Nb3Se2, sheet by LDA → work function 4.28 eV
RuIr2Co2, (0001) film, about 10 Å thick (on the ordered crystal's own axes), with Rh for the outermost Ir by BEEF-vdW → work function 5.31 eV
AuAl (P4/nmm, tetragonal), (101) slab, 8.8 Å film by rMS-RPBEl → work function 4.23 eV
Co2Zn2Ga (P4/mbm), (100) surface, 5.9 Å film by HISS (remark: doubtful) → work function 4.10 eV
In3Se2S2 (C2/m), (001) surface, 19.9 Å film by PBEsol+D3(BJ) → work function 4.69 eV
ditantalum silicide (Pnma, orthorhombic), (100) slab, 16.8 Å film by r²SCAN → work function 3.73 eV
YPd2Si (P63/mmc), (10-10) surface, 11.0 Å film by r2SCAN+rVV10 → work function 3.49 eV
Pt5Ni4, (001) film, about 8 Å thick ({210} on the underlying cubic axes), with Au for the outermost Ni by MVS (remark: doubtful) → work function 4.73 eV
Hf2TiSe2Te4, sheet by GGA-PBEsol → work function 4.96 eV
TiVMo2N4 (P3m1, trigonal), (11-20) slab, 4.2 Å film by EV93 → work function 3.22 eV
TiIrGe (P-6m2, hexagonal), (11-20) slab, 6.4 Å film by optB88-vdW → work function 4.40 eV
Ta3CSe3, neutral C vacancy in a sheet, 28-atom cell by GGA-PBEsol → work function 4.90 eV
Ag8Sb (I4/mmm, tetragonal), (100) slab, 4.3 Å film by LDA → work function 4.34 eV
Ti2TaNb3 (P-1, triclinic), (010) slab, 10.7 Å film by r²SCAN → work function 3.68 eV
Co4Ga3Al (P4/mmm), (110) surface, 6.0 Å film by r²SCAN → work function 4.90 eV
Co5Pd (P4/mmm, tetragonal), (110) slab, 7.2 Å film by GGA-PBEsol → work function 4.81 eV